First-principles data

Calculations on smirnite (Bi2O2(TeO3)) with DFT-r2SCAN yield a ρ_calc of 7.75 g/cm3, a formation energy ΔEcp relative to the most competing phases of -25 meV per atom and a cohesive energy of the solid of 3.90 eV per atom. Experiment gives Bi2O2(TeO3) (Aem2) a density of 7.78 g/cm³ (smirnite, specific gravity).
With DFT-r2SCAN, we obtain for B20 OsSi a ρ_calc of 13.46 g/cm3, a formation energy ΔEcp relative to the most competing phases of -2 meV per atom and a cohesive energy of the solid of 6.77 eV per atom. As measured, it has a density of 13.71 g/cm³ (FeSi type).
With DFT-r2SCAN, we obtain for LiIr3 in Imm2 a ρ_calc of 17.82 g/cm3, a formation energy ΔEcp relative to the most competing phases of -43 meV per atom, a cohesive energy of the solid of 5.94 eV per atom and a DOS at the Fermi level of 0.66 per eV per atom.
With DFT-r2SCAN, we obtain for ScTiNi2Sn2 in R3m, #160 a ρ_calc of 6.82 g/cm3, a formation energy ΔEcp relative to the most competing phases of 6 meV per atom, a cohesive energy of the solid of 4.70 eV per atom and a DOS at the Fermi level of 0.55 per eV per atom.
Calculations on Ni2GaSbO6 in R3 with DFT-r2SCAN yield a ρ_calc of 6.56 g/cm3, a formation energy ΔEcp relative to the most competing phases of 33 meV per atom and a cohesive energy of the solid of 4.71 eV per atom.
Calculations on Lu2Pt in Pnma with DFT-r2SCAN yield a ρ_calc of 13.06 g/cm3, a formation energy ΔEcp relative to the most competing phases of -57 meV per atom, a cohesive energy of the solid of 5.83 eV per atom and a DOS at the Fermi level of 0.80 per eV per atom.
Calculations on Hf2MoIr in Fm-3m, #225 with DFT-r2SCAN yield a ρ_calc of 15.34 g/cm3, a formation energy ΔEcp relative to the most competing phases of 12 meV per atom, a cohesive energy of the solid of 7.01 eV per atom and a DOS at the Fermi level of 0.85 per eV per atom.
Calculations on C in Fd-3m with DFT-r2SCAN yield a ρ_calc of 3.54 g/cm3, a formation energy ΔEcp relative to the most competing phases of 113 meV per atom and a cohesive energy of the solid of 7.50 eV per atom. When C (Fd-3m) is measured, the density is 3.5 g/cm³ (diamond, CVD) and the cohesive energy is 715 kJ/mol (cubic (diamond), atomization energy from thermochemical data at 298 K).
Calculations on LiAg4Zn7In4Te16 in I-4 with HSEsol yield a ρ_calc of 5.83 g/cm3 and a formation energy ΔEcp relative to the most competing phases of 32 meV per atom.
Calculations on monoclinic ScOF with r2SCAN+rVV10 yield a ρ_calc of 3.90 g/cm3, a formation energy ΔEcp relative to the most competing phases of -23 meV per atom and a cohesive energy of the solid of 6.78 eV per atom.
With DFT-r2SCAN, we obtain for half-Heusler LiInSn a ρ_calc of 5.26 g/cm3, a formation energy ΔEcp relative to the most competing phases of -43 meV per atom and a cohesive energy of the solid of 2.71 eV per atom.
Calculations on Mg3AuAl4(HPO4)4(PO4)4·8H2O in P1, #1 with DFT-r2SCAN yield a ρ_calc of 2.75 g/cm3, a formation energy ΔEcp relative to the most competing phases of 31 meV per atom and a cohesive energy of the solid of 4.78 eV per atom.
With r2SCAN+rVV10, we obtain for K2Ba8O8(O2) in P1 a ρ_calc of 5.26 g/cm3, a formation energy ΔEcp relative to the most competing phases of 80 meV per atom and a cohesive energy of the solid of 4.84 eV per atom.
With r2SCAN+rVV10, we obtain for spinel Y2MgTe4 a ρ_calc of 4.86 g/cm3, a formation energy ΔEcp relative to the most competing phases of 11 meV per atom and a cohesive energy of the solid of 4.40 eV per atom.
Calculations on Ga2AlN3 in Cmc21, #36 with r2SCAN+rVV10 yield a ρ_calc of 5.24 g/cm3, a formation energy ΔEcp relative to the most competing phases of 1 meV per atom and a cohesive energy of the solid of 5.05 eV per atom.
Calculations on Cu2SiS3 in Imm2, #44 with DFT-r2SCAN yield a ρ_calc of 3.98 g/cm3 and a formation energy ΔEcp relative to the most competing phases of 18 meV per atom. Experiment gives Cu2SiS3 (hexagonal, P63mc) a density of 3.89 g/cm³ (high-temperature modification, from X-ray cell).
Calculations on ZnIn2Te4 in I-4, #82 with DFT-r2SCAN yield a ρ_calc of 5.56 g/cm3, a formation energy ΔEcp relative to the most competing phases of -15 meV per atom and a cohesive energy of the solid of 2.69 eV per atom. Measurements on it find a density of 5.83 g/cm³ (defect chalcopyrite).
With DFT-r2SCAN, we obtain for A15 Nb3Al in Pm-3n, #223 a ρ_calc of 7.29 g/cm3, a cohesive energy of the solid of 5.95 eV per atom and a DOS at the Fermi level of 1.647 per eV per atom. Experiment gives it a density of 7.3 g/cm³ (A15).
Calculations on Cs2GaF5 in P4/mmm, #123 with r2SCAN+rVV10 yield a ρ_calc of 4.27 g/cm3, a formation energy ΔEcp relative to the most competing phases of 6 meV per atom and a cohesive energy of the solid of 4.22 eV per atom.
With DFT-r2SCAN, we obtain for Ni3Pd2 in R-3m, #166 a ρ_calc of 10.23 g/cm3, a formation energy ΔEcp relative to the most competing phases of 77 meV per atom, a cohesive energy of the solid of 4.35 eV per atom and a DOS at the Fermi level of 0.74 per eV per atom.
With r2SCAN+rVV10, we obtain for Zn(IO3)2·2H2O in P-1, #2 a ρ_calc of 4.45 g/cm3, a formation energy ΔEcp relative to the most competing phases of -6 meV per atom and a cohesive energy of the solid of 3.29 eV per atom. As measured, Zn(IO3)2(H2O)2 (phase not stated) has a density of 4.223 g/cm³ (298 K).
Calculations on Ra3Sc2O6 in I4/mmm with DFT-r2SCAN yield a ρ_calc of 7.33 g/cm3, a formation energy ΔEcp relative to the most competing phases of -8 meV per atom and a cohesive energy of the solid of 5.87 eV per atom.
Calculations on CdIn4As4Se in Cm with DFT-r2SCAN yield a ρ_calc of 5.52 g/cm3, a formation energy ΔEcp relative to the most competing phases of 18 meV per atom and a cohesive energy of the solid of 2.91 eV per atom.
With DFT-r2SCAN, we obtain for GaCrTeO6 in P42nm, #102 a ρ_calc of 6.13 g/cm3, a formation energy ΔEcp relative to the most competing phases of 1 meV per atom and a cohesive energy of the solid of 4.63 eV per atom.